{"formula": "non-crystalline Sb58Se42", "xc": "r2SCAN+rVV10", "remark": "a learned potential made the glass", "electronic dielectric constant": 17.8, "static dielectric constant ε0": 46.7}
{"formula": "non-crystalline O0.6667Ti0.3333", "case": "calcium replacing titanium, site average, EF − EV = 0, elemental references: fcc Ca, omega-phase Ti", "xc": "r2SCAN meta-GGA", "remark": "the same calculation in HSE06 failed its lab check; a learned potential made the glass", "defect formation energy E_f in the 0 charge state [eV]": 3.58, "defect formation energy E_f in the -1 charge state [eV]": 4.97, "defect formation energy E_f in the -2 charge state [eV]": 5.48}
{"formula": "amorphous Si4O5N2", "case": "interstitial Na, mean over sites", "xc": "r2SCAN meta-GGA", "remark": "the same calculation in HSE06 failed its lab check in oxides; a learned potential made the glass", "ε(+1/0) − Ev [eV]": 3.34}
{"formula": "non-crystalline Al0.57Zn0.19Na0.14Si0.1O1.315", "xc": "r2SCAN+rVV10", "remark": "a learned potential made the glass", "k_min(300 K) in the Cahill-Pohl model [W m⁻¹ K⁻¹]": 1.2, "Cahill–Pohl κ_min(T → ∞) [W m⁻¹ K⁻¹]": 1.4, "longitudinal elastic wave speed [km s⁻¹]": 6.44, "transverse sound speed cT [km s⁻¹]": 3.55}
{"formula": "non-crystalline Zn0.65Ge0.25Ga0.1O1.3", "xc": "r2SCAN+rVV10", "remark": "a learned potential made the glass; this method failed its lab check; its conductivities tend to be low", "harmonic (Allen-Feldman) thermal conductivity at 100 K [W m⁻¹ K⁻¹]": 0.438, "harmonic (Allen-Feldman) thermal conductivity at 150 K [W m⁻¹ K⁻¹]": 0.555, "harmonic (Allen-Feldman) thermal conductivity at 200 K [W m⁻¹ K⁻¹]": 0.630, "harmonic (Allen-Feldman) thermal conductivity at 250 K [W m⁻¹ K⁻¹]": 0.680, "harmonic (Allen-Feldman) thermal conductivity at 400 K [W m⁻¹ K⁻¹]": 0.757, "harmonic (Allen-Feldman) thermal conductivity at 500 K [W m⁻¹ K⁻¹]": 0.781}
{"formula": "non-crystalline Si0.64Mg0.36O1.64", "xc": "r2SCAN+rVV10", "remark": "a learned potential made the glass", "electronic dielectric constant": 2.42, "static dielectric constant ε0": 5.89}
{"formula": "amorphous Si94Ca6 oxynitride with 27% N", "xc": "r2SCAN+rVV10", "remark": "a learned potential made the glass; the cells have voids; this method failed its lab check; its conductivities tend to be low", "thermal conductivity (Allen-Feldman, 300 K) [W m⁻¹ K⁻¹]": 0.901, "thermal diffusivity a (T = 300 K) [mm²/s]": 0.518}
{"formula": "non-crystalline In0.38Zn0.36Ga0.26O1.32", "xc": "r2SCAN+rVV10", "remark": "a learned potential made the glass", "isochoric specific heat capacity from harmonic phonons at 100 K [J/g·K]": 0.196, "isochoric specific heat capacity from harmonic phonons at 150 K [J/g·K]": 0.281, "isochoric specific heat capacity from harmonic phonons at 200 K [J/g·K]": 0.346, "isochoric specific heat capacity from harmonic phonons at 250 K [J/g·K]": 0.393, "isochoric specific heat capacity from harmonic phonons at room temperature [J/g·K]": 0.427, "isochoric specific heat capacity from harmonic phonons at 400 K [J/g·K]": 0.470}
{"formula": "non-crystalline Zn0.5In0.31W0.19O1.535", "xc": "r2SCAN+rVV10", "remark": "a learned potential made the glass", "isochoric specific heat capacity from harmonic phonons at 100 K [J/g·K]": 0.187, "isochoric specific heat capacity from harmonic phonons at 150 K [J/g·K]": 0.261, "isochoric specific heat capacity from harmonic phonons at 200 K [J/g·K]": 0.316, "isochoric specific heat capacity from harmonic phonons at 250 K [J/g·K]": 0.356, "isochoric specific heat capacity from harmonic phonons at room temperature [J/g·K]": 0.386, "isochoric specific heat capacity from harmonic phonons at 400 K [J/g·K]": 0.424}
{"formula": "amorphous As24Ge19Sb11Se46", "xc": "r2SCAN+rVV10", "remark": "a learned potential made the glass", "density (d) [g/cm^3]": 4.731, "Young's modulus of elasticity [GPa]": 22.804, "mean coordination number": 2.743, "mean bond length ⟨d⟩ [angstrom]": 2.482, "formation energy E_f [eV per atom]": -0.100}
{"formula": "non-crystalline Al0.53Y0.47O1.5", "xc": "r2SCAN+rVV10", "remark": "a learned potential made the glass; this method failed its lab check; its conductivities tend to be low", "thermal conductivity (Allen-Feldman, 300 K) [W m⁻¹ K⁻¹]": 0.966, "thermal diffusivity a (T = 300 K) [mm²/s]": 0.412}
{"formula": "a-Al5Cu28Zr67", "xc": "r2SCAN meta-GGA", "remark": "a learned potential made the glass", "isochoric specific heat capacity from harmonic phonons at 500 K [J/g·K]": 0.306, "isochoric specific heat capacity from harmonic phonons at 600 K [J/g·K]": 0.307}